Simulation summary

Q: What does ωB97X-D3(BJ) give for the formation of Al(GeH₂Cl)(CH₃)₂ from Al(CH₃)₂Cl and GeH₂ via gas-phase insertion (remark: the bond is only partly broken in the product)?
A: The Hirshfeld charge of the aluminum atom in the product is 0.41 e and the Hirshfeld charge of the germanium atom in the product is 0.17 e.

Q: What does ωB97X-D3(BJ) give for the formation of Al(SiHClF)F₂ from AlF₃ and SiHCl via gas-phase insertion?
A: The Hirshfeld charge of the aluminum atom in the product is 0.64 e and the Hirshfeld charge of the silicon atom in the product is 0.31 e.